First-principles data

r2SCAN gives an O atom (bonded to 1 In, 1 Ga and 2 Zn; 2.82 Å from the defect) at an O vacancy (charge 0; the missing O was bonded to 2 Ga and 1 Zn; nearest metals Ga at 1.4 Å, Zn at 1.4 Å, Ga at 2.1 Å, Zn at 3.5 Å and Zn at 3.6 Å) in amorphous InGaZnO4 (cooled at 3 K/ps) (remark: not checked against measurements; a learned potential made the glass; with the core hole its sign may differ) an initial-state O 1s binding-energy shift (relative to its element's mean in the defect-free film) of -0.01 eV and an initial-state O 1s binding-energy shift (relative to the same atom without the defect) of -0.42 eV.